Calculated properties

Compound & Symmetry & Theory & Debye characteristic temperature from elastic data [K] \\
\hline
beta-Lu2Si2O7 & - & DFT (PBEsol) & 464.7 \\
MoCaS4 & I4_1/a & DFT (PBEsol) & 234.3 \\
Mo3V & Fm-3m & DFT (PBEsol) & 468.0 \\
ordered In0.8Ga0.2N & Imm2 & GFN1-xTB (tight binding) & 310.3 \\